DFT results

## Mg4TiN4 in P-1
DFT-r2SCAN results
elastic constant (C24): -7.7 GPa
elastic constant (C25): -7.0 GPa
elastic constant (C26): -4.0 GPa
elastic constant (C34): 10.4 GPa
elastic constant (C35): 2.2 GPa
elastic constant (C36): 26.3 GPa